First-principles data

DFT (r2SCAN) predicts that a freestanding [110]-oriented nanowire, 0.49 nm in diameter, of AlRu [Pm-3m, no. 221] (longitudinal transport at 300 K, one 6-atom Al3Ru3 unit per period) (remark: not checked against measurements; partly reconstructed from the ideal cut; magnetic here, unlike the bulk, perhaps spuriously; functionals differ widely on its moments; its moments gain little, and may vanish with more k-points) has a ballistic conductance (Fermi level shifted by -0.2 eV) of 0.902 G₀, a ballistic conductance (Fermi level shifted by -0.1 eV) of 1.48 G₀, a ballistic conductance (Fermi level shifted by +0.1 eV) of 1.11 G₀ and a ballistic conductance (Fermi level shifted by +0.2 eV) of 2.01 G₀.

r2SCAN (VASP) gives Si-site B at the (111) ISF in SiC [F-43m, no. 216] (net charge -1 e) a Bader charge of B (on the site nearest the fault plane) of 1.8 e, a shortest B-C distance (on the site nearest the fault plane) of 1.768 Å, a displacement of B off its site (on the site nearest the fault plane) of 0.01 Å, a Bader charge of B (far from the fault) of 1.8 e, a shortest B-C distance (far from the fault) of 1.768 Å and a displacement of B off its site (far from the fault) of 0.00 Å.

r2SCAN+rVV10 predicts that a cluster of 2 Ti atoms on a MoS2 monolayer (putative global minimum, unreacted with the surface) (remark: this method missed its lab check; rests on an intact structure that is metastable against reacting with the surface) has a binding energy per atom against isolated adatoms (positive if bound) of 0.46 eV, an energy to detach one atom as an isolated adatom of 0.93 eV, an energy per atom relative to the bulk metal of 1.99 eV and a binding energy per atom against free atoms (positive if bound) of 2.88 eV.

HSE06 on r2SCAN geometries predicts that an In atom (bonded to 5 O; 3.73 Å from the defect) at an O vacancy (charge +2; the missing O was bonded to 3 In and 1 Ga; nearest metals In at 2.2 Å, In at 2.3 Å, Ga at 2.3 Å, In at 2.7 Å and In at 3.4 Å) in amorphous InGaZnO4 (cooled at 270 K/ps) (remark: such values missed their lab check, which had only other elements; a learned potential made the glass; the structure isn't a minimum in HSE06) has a quadrupole coupling C_Q of ¹¹⁵In of -227 MHz.

ωB97M-V/SMD//B3LYP-D4 with no outer waters and a literature proton hydration energy predicts that the reaction [Cu(C3H4N2)(H2O)2]⁺ ⇌ [Cu(C3H4N2)(OH)] + H2O + H⁺ in aqueous solution (ligand, in any protonation state: imidazole) (remark: this method missed its lab check; the method's mean absolute error on like measurements is 4.1 log units) has a pKa at 25 °C of 5.7 and a standard Gibbs energy of reaction at 25 °C of 32.7 kJ/mol.

RPBE//r2SCAN+rVV10 predicts that the reaction MoOF4 → MoF4* + O* on bare W(110) slab (slab cell with a surface area of 1.13 nm²) (remark: not checked against measurements; a structure isn't fully relaxed) has a reaction energy (from the separated reactants to the adsorbed products) of -2.83 eV.

scalar-relativistic r2SCAN gives a pair of neutral Sr and Zr atoms in vacuum (lowest state found, φ defined by V(r) = (Z_1Z_2e²/4πε_0r)φ(r)) (remark: not checked against measurements; r2SCAN's free Zr atom has a configuration that isn't the lowest in CCSD(T)) a screening function (1.1 Å apart) of 0.00684, a screening function (1.2 Å apart) of 0.00499, a screening function (1.3 Å apart) of 0.00360, a screening function (1.4 Å apart) of 0.00260, a screening function (1.5 Å apart) of 0.00187 and a screening function (1.6 Å apart) of 0.00133.

LAK on r2SCAN geometries predicts that a Ga atom (neighbours O at 1.81, 1.85, 1.87 and 1.96 Å; nearest metal Ga at 2.80 Å; 4.53 Å from the defect) at an O vacancy (charge +1; the missing O was bonded to 3 Ga; nearest metals Ga at 1.7 Å, Ga at 2.3 Å, Ga at 3.1 Å, Ga at 3.3 Å and Ga at 3.6 Å) in amorphous Ga2O3 (a-Ga2O3) (remark: not checked against measurements; a learned potential made the glass; the isotropic part lacks core polarization; this form is never the stable one in HSE06) has an isotropic ⁶⁹Ga hyperfine coupling of 35.1 MHz, a principal ⁶⁹Ga hyperfine value (smallest in size) of 31.3 MHz, a principal ⁶⁹Ga hyperfine value (middle in size) of 31.6 MHz and a principal ⁶⁹Ga hyperfine value (largest in size) of 42.6 MHz.